L10 NiCu, isolated Sn impurity
functional: r²SCAN
remark: it replaces Cu
enthalpy of dissolution per solute atom at saturation: 0.11 eV
solute-induced volume change: 8.4 Å³ per solute atom

tetragonal Nb₅GaSn₂ (I4/mcm, No. 140), isolated Al impurity
functional: r²SCAN
remark: it replaces Ga
enthalpy of dissolution per solute atom at saturation: -0.03 eV
solute-induced volume change: 0.6 Å³ per solute atom

hexagonal ScMn₆Sn₆ (P6/mmm, No. 191), isolated Al impurity
functional: r²SCAN
remark: it replaces Sn
enthalpy of dissolution per solute atom at saturation: 0.31 eV
solute-induced volume change: -7.5 Å³ per solute atom

cubic HfTi₃N₄ (Pm3̄m, No. 221), dilute oxygen on the nitrogen site (ON)
functional: r²SCAN
enthalpy of dissolution per solute atom at saturation: 0.45 eV
solute-induced volume change: 1.6 Å³ per solute atom

monoclinic Ni₃PtSi₄ (P2₁/m, No. 11), isolated Nb impurity
functional: r²SCAN
remark: it replaces Pt
enthalpy of dissolution per solute atom at saturation: 1.68 eV
solute-induced volume change: 3.3 Å³ per solute atom

ZrPtSi (Pnma), dilute Y solute
functional: r²SCAN
remark: it replaces Zr
enthalpy of dissolution per solute atom at saturation: 0.48 eV
solute-induced volume change: 5.2 Å³ per solute atom

orthorhombic MnCoGe (Pnma, No. 62), isolated Sn impurity
functional: r²SCAN
remark: it replaces Ge
enthalpy of dissolution per solute atom at saturation: 1.19 eV
solute-induced volume change: 8.0 Å³ per solute atom

HfPdSb (Pnma), dilute Si solute
functional: r²SCAN
remark: it replaces Sb
enthalpy of dissolution per solute atom at saturation: -0.18 eV
solute-induced volume change: -8.4 Å³ per solute atom

hexagonal Y₈CoIn₃ (P6₃mc, No. 186), isolated Si impurity
functional: r²SCAN
remark: it replaces Co
enthalpy of dissolution per solute atom at saturation: 0.61 eV
solute-induced volume change: 6.3 Å³ per solute atom

L10 MnGa, isolated Mo impurity
functional: r²SCAN
remark: it replaces Mn
enthalpy of dissolution per solute atom at saturation: 0.73 eV
solute-induced volume change: 2.3 Å³ per solute atom
magnetic moment of the solute atom: 0.3 Bohr magnetons

YPd5Al2 (I4/mmm), dilute Si solute
functional: r²SCAN
remark: it replaces Al
enthalpy of dissolution per solute atom at saturation: 0.39 eV
solute-induced volume change: -1.0 Å³ per solute atom

eta-trimanganese dinitride, isolated Ge impurity
functional: r²SCAN
remark: it replaces Mn
enthalpy of dissolution per solute atom at saturation: 2.14 eV
solute-induced volume change: 3.2 Å³ per solute atom

cubic CoNi₃Si₈ (Pm3̄m, No. 221), isolated Zr impurity
functional: r²SCAN
remark: it replaces Si
enthalpy of dissolution per solute atom at saturation: 2.63 eV
solute-induced volume change: 13.8 Å³ per solute atom

epsilon-Cu3Sn (Pmmn), dilute Ru solute
functional: r²SCAN
remark: it replaces Cu
enthalpy of dissolution per solute atom at saturation: 0.92 eV
solute-induced volume change: 1.7 Å³ per solute atom

orthorhombic Sr₂Cu₂O₅ (Pbam, No. 55), isolated Zr impurity
functional: r²SCAN
remark: it replaces Sr
enthalpy of dissolution per solute atom at saturation: 0.41 eV
solute-induced volume change: -4.5 Å³ per solute atom

tetragonal WSi2 (I4/mmm), dilute Sb solute
functional: r²SCAN
remark: it replaces Si
enthalpy of dissolution per solute atom at saturation: 2.30 eV
solute-induced volume change: 9.4 Å³ per solute atom